Calculated properties

MnCdS₂ (#8) / DFT-PBEsol / calculated bandgap energy 1.18 eV; vs observed: Mn0.5Cd0.5S (alloy): optical gap = 2.24 eV (powder, direct-gap plot, (αhν)^2, diffuse reflectance Tauc plot)
Pb₃SnIn₂Fe₆ (#44) / DFT-HSE06 (remark: not the ground state) / calculated bandgap energy 0.00 eV